With DD-PBE0 on HSE06 geometries, we obtain for the point defect Rh_{Ti} in antiferrodistortive strontium titanium oxide (charge +1, spin 1, about C1 symmetry, nucleus: Rh with 6 O at 1.86 to 1.99 Å, part of the defect and with the most spin) (remark: transition-metal guests' couplings missed their lab check; some of the distortion may be the host's own; the orbital term is left out, and may be large) an isotropic ¹⁰³Rh hyperfine coupling a of 34.4 MHz and an anisotropic ¹⁰³Rh hyperfine constant b (A∥ = a + 2b) of -10.3 MHz.